1. pair of neutral Ar and Sc atoms in vacuum, lowest-lying state found, rV(r)/(Z_1Z_2) in atomic units: scalar-relativistic r2SCAN (remark: not checked against measurements) screening function at an interatomic distance of 0.5 Å 0.0780, screening function at an interatomic distance of 0.6 Å 0.0568, screening function at an interatomic distance of 0.7 Å 0.0423, screening function at an interatomic distance of 0.8 Å 0.0303, screening function at an interatomic distance of 0.9 Å 0.0215, screening function at an interatomic distance of 1 Å 0.0160
2. pair of neutral Tc and Bi atoms in vacuum, lowest-lying state found, rV(r)/(Z_1Z_2) in atomic units: scalar-relativistic r2SCAN (remark: not checked against measurements; r2SCAN's free Tc atom has a configuration that isn't the lowest in CCSD(T); lacks spin-orbit coupling, which matters here) screening function at an interatomic distance of 1.2 Å 0.00312, screening function at an interatomic distance of 1.3 Å 0.00226, screening function at an interatomic distance of 1.4 Å 0.00162, screening function at an interatomic distance of 1.5 Å 0.00116, screening function at an interatomic distance of 1.6 Å 0.000799, screening function at an interatomic distance of 1.8 Å 0.000336
3. an isolated pair of neutral Rb and La atoms, lowest electronic state found, the interaction energy over the bare nuclei's repulsion: scalar-relativistic r2SCAN (remark: not checked against measurements) screening function at an interatomic distance of 0.8 Å 0.0159, screening function at an interatomic distance of 0.9 Å 0.0116, screening function at an interatomic distance of 1 Å 0.00864
4. pair of neutral P and Ru atoms in vacuum, lowest-lying state found, rV(r)/(Z_1Z_2) in atomic units: scalar-relativistic r2SCAN (remark: not checked against measurements) screening function at an interatomic distance of 1.1 Å 0.00696, screening function at an interatomic distance of 1.2 Å 0.00453, screening function at an interatomic distance of 1.3 Å 0.00283, screening function at an interatomic distance of 1.4 Å 0.00164, screening function at an interatomic distance of 1.5 Å 0.000805, screening function at an interatomic distance of 1.6 Å 0.000220
5. pair of neutral Ne and Tc atoms in vacuum, lowest-lying state found, rV(r)/(Z_1Z_2) in atomic units: scalar-relativistic r2SCAN (remark: not checked against measurements) screening function at an interatomic distance of 0.2 Å 0.263, screening function at an interatomic distance of 0.25 Å 0.204, screening function at an interatomic distance of 0.3 Å 0.159, screening function at an interatomic distance of 0.35 Å 0.127, screening function at an interatomic distance of 0.4 Å 0.103, screening function at an interatomic distance of 0.45 Å 0.0851
6. pair of neutral Co and Ag atoms in vacuum, lowest-lying state found, rV(r)/(Z_1Z_2) in atomic units: scalar-relativistic r2SCAN (remark: not checked against measurements; r2SCAN's free Co atom has a configuration that isn't the lowest in CCSD(T)) screening function at an interatomic distance of 1.6 Å 0.000698, screening function at an interatomic distance of 1.8 Å 0.000185, screening function at an interatomic distance of 2 Å -6.6e-05, screening function at an interatomic distance of 2.2 Å -0.000180
7. an isolated pair of neutral Mg and P atoms, lowest electronic state found, the interaction energy over the bare nuclei's repulsion: scalar-relativistic r2SCAN (remark: not checked against measurements) screening function at an interatomic distance of 1.5 Å 0.00499, screening function at an interatomic distance of 1.6 Å 0.00349, screening function at an interatomic distance of 1.8 Å 0.00125, screening function at an interatomic distance of 2 Å 2.42e-05, screening function at an interatomic distance of 2.2 Å -0.000496
8. pair of neutral He and Hg atoms in vacuum, lowest-lying state found, rV(r)/(Z_1Z_2) in atomic units: scalar-relativistic r2SCAN (remark: not checked against measurements) screening function at an interatomic distance of 0.8 Å 0.0208, screening function at an interatomic distance of 0.9 Å 0.0152, screening function at an interatomic distance of 1 Å 0.0111, screening function at an interatomic distance of 1.1 Å 0.00824, screening function at an interatomic distance of 1.2 Å 0.00616, screening function at an interatomic distance of 1.3 Å 0.00465
9. pair of neutral Al and Sn atoms in vacuum, lowest-lying state found, rV(r)/(Z_1Z_2) in atomic units: scalar-relativistic r2SCAN (remark: not checked against measurements) screening function at an interatomic distance of 0.2 Å 0.245, screening function at an interatomic distance of 0.25 Å 0.189, screening function at an interatomic distance of 0.3 Å 0.151, screening function at an interatomic distance of 0.35 Å 0.122, screening function at an interatomic distance of 0.45 Å 0.0801, screening function at an interatomic distance of 0.5 Å 0.0656
10. pair of neutral Si and Xe atoms in vacuum, lowest-lying state found, rV(r)/(Z_1Z_2) in atomic units: scalar-relativistic r2SCAN (remark: not checked against measurements) screening function at an interatomic distance of 0.6 Å 0.0463, screening function at an interatomic distance of 0.7 Å 0.0331, screening function at an interatomic distance of 0.8 Å 0.0237, screening function at an interatomic distance of 0.9 Å 0.0175, screening function at an interatomic distance of 1 Å 0.0134, screening function at an interatomic distance of 1.1 Å 0.0103
11. pair of neutral In and Lu atoms in vacuum, lowest-lying state found, rV(r)/(Z_1Z_2) in atomic units: scalar-relativistic r2SCAN (remark: not checked against measurements) screening function at an interatomic distance of 0.9 Å 0.00734, screening function at an interatomic distance of 1 Å 0.00511, screening function at an interatomic distance of 1.1 Å 0.00363, screening function at an interatomic distance of 1.2 Å 0.00261, screening function at an interatomic distance of 1.3 Å 0.00189, screening function at an interatomic distance of 1.4 Å 0.00137
12. pair of neutral Ga and Ta atoms in vacuum, lowest-lying state found, rV(r)/(Z_1Z_2) in atomic units: scalar-relativistic r2SCAN (remark: not checked against measurements; lacks spin-orbit coupling, which matters here) screening function at an interatomic distance of 1 Å 0.00513, screening function at an interatomic distance of 1.1 Å 0.00356, screening function at an interatomic distance of 1.2 Å 0.00247, screening function at an interatomic distance of 1.3 Å 0.00172, screening function at an interatomic distance of 1.4 Å 0.00118, screening function at an interatomic distance of 1.5 Å 0.000804
13. pair of neutral Mg and Ta atoms in vacuum, lowest-lying state found, rV(r)/(Z_1Z_2) in atomic units: scalar-relativistic r2SCAN (remark: not checked against measurements) screening function at an interatomic distance of 0.25 Å 0.165, screening function at an interatomic distance of 0.3 Å 0.126, screening function at an interatomic distance of 0.35 Å 0.0976, screening function at an interatomic distance of 0.4 Å 0.0774, screening function at an interatomic distance of 0.45 Å 0.0622, screening function at an interatomic distance of 0.5 Å 0.0502
14. pair of neutral Cr and Lu atoms in vacuum, lowest-lying state found, rV(r)/(Z_1Z_2) in atomic units: scalar-relativistic r2SCAN (remark: not checked against measurements) screening function at an interatomic distance of 1.3 Å 0.00143, screening function at an interatomic distance of 1.4 Å 0.000928, screening function at an interatomic distance of 1.5 Å 0.000599, screening function at an interatomic distance of 1.6 Å 0.000364, screening function at an interatomic distance of 1.8 Å 0.000123, screening function at an interatomic distance of 2 Å 3.19e-05
15. pair of neutral C and Pt atoms in vacuum, lowest-lying state found, rV(r)/(Z_1Z_2) in atomic units: scalar-relativistic r2SCAN (remark: not checked against measurements; lacks spin-orbit coupling, which matters here) screening function at an interatomic distance of 0.8 Å 0.0150, screening function at an interatomic distance of 0.9 Å 0.00931, screening function at an interatomic distance of 1 Å 0.00552, screening function at an interatomic distance of 1.1 Å 0.00296, screening function at an interatomic distance of 1.2 Å 0.00120, screening function at an interatomic distance of 1.3 Å 4.59e-06
16. pair of neutral B and I atoms in vacuum, lowest-lying state found, rV(r)/(Z_1Z_2) in atomic units: scalar-relativistic r2SCAN (remark: not checked against measurements) screening function at an interatomic distance of 0.2 Å 0.269, screening function at an interatomic distance of 0.25 Å 0.210, screening function at an interatomic distance of 0.3 Å 0.166, screening function at an interatomic distance of 0.35 Å 0.135, screening function at an interatomic distance of 0.4 Å 0.112, screening function at an interatomic distance of 0.45 Å 0.0937